| Compound | Case | Method | Remark | Free-surface segregation energy from a substitutional site in bulk Mo (negative if bound) (solute at its most stable site on either fracture surface) [eV] |
|---|---|---|---|---|
| Nb at the Σ5 (210)[001] symmetric tilt grain boundary in bcc Mo | one solute atom per 0.89 nm² | r2SCAN meta-GGA | not checked against measurements | -0.23 |